{"compound": "Pb3Si2C", "space_group": "I-4m2", "system": "(100) surface, 6.2 Å film", "method": "r²SCAN+rVV10", "specific surface energy [J/m2]": 0.5}
{"compound": "monoclinic hafnium(IV) oxide", "system": "(0 0 1) surface, film thickness 10.3 Å", "method": "PBE", "remark": "doubtful: it includes the strain energy of another functional's geometry", "specific surface energy [J/m2]": 1.4}
{"compound": "TiNbO4", "space_group": "Imm2", "system": "(1 0 0) surface, film thickness 5.9 Å", "method": "LDA", "remark": "doubtful: it includes the strain energy of another functional's geometry", "specific surface energy [J/m2]": 0.6}
{"compound": "titanium(IV) oxide-B", "system": "(1 0 0) surface, film thickness 17.6 Å", "method": "PBE", "specific surface energy [J/m2]": 0.7, "experiment": "TiO2 (rutile, P42/mnm): mean surface energy 2.2 J/m² (calorimetry)"}
{"compound": "Y2Sc3N5", "space_group": "Immm", "system": "(0 1 0) surface, film thickness 4.7 Å", "method": "PBEsol", "specific surface energy [J/m2]": 1.1}
{"compound": "Ge2Sb2Te5 (GST225)", "space_group": "Cm", "system": "(0 1 0) surface, film thickness 12.0 Å", "method": "LDA", "remark": "doubtful: it includes the strain energy of another functional's geometry", "specific surface energy [J/m2]": 0.3}
{"compound": "ZrPtGe2", "space_group": "Pmn21", "system": "(100) surface, 8.2 Å film", "method": "r2SCAN", "remark": "doubtful: it includes the strain energy of another functional's geometry", "specific surface energy [J/m2]": 1.3}
{"compound": "hcp scandium", "system": "(0001) surface, film thickness 10.2 Å", "method": "PBEsol", "specific surface energy [J/m2]": 1.4}
{"compound": "CsGaS2-mC16", "system": "(0 0 1) surface, film thickness 13.8 Å", "method": "SCAN", "remark": "doubtful: it includes the strain energy of another functional's geometry", "specific surface energy [J/m2]": 0.4}
{"compound": "Te (tellurium)", "space_group": "P3121", "system": "(0001) surface, film thickness 4.0 Å", "method": "r2SCAN", "specific surface energy [J/m2]": 0.4}
{"compound": "FeB-type titanium monosilicide", "system": "(0 1 0) surface, film thickness 3.6 Å", "method": "PBEsol", "specific surface energy [J/m2]": 2.2}
{"compound": "CrB4", "space_group": "Immm", "system": "(110) surface, 7.2 Å film", "method": "PBE", "remark": "doubtful: it includes the strain energy of another functional's geometry", "specific surface energy [J/m2]": 2.4}
{"compound": "TiMoGe2Si2", "space_group": "F222", "system": "(1 1 0) surface, film thickness 8.4 Å", "method": "r2SCAN", "remark": "doubtful: it includes the strain energy of another functional's geometry", "specific surface energy [J/m2]": 2.0}
{"compound": "NiFe", "space_group": "R-3m", "system": "(11-20) surface, film thickness 7.4 Å", "method": "PET-OMat-S (machine-learned potential)", "specific surface energy [J/m2]": 2.3}
{"compound": "Co4Pd", "space_group": "Immm", "system": "(0 1 0) surface, film thickness 7.1 Å", "method": "PBE", "specific surface energy [J/m2]": 2.2}
{"compound": "HfTiO4", "space_group": "Pmn21", "system": "(100) surface, 3.9 Å film", "method": "PBEsol", "specific surface energy [J/m2]": 0.5}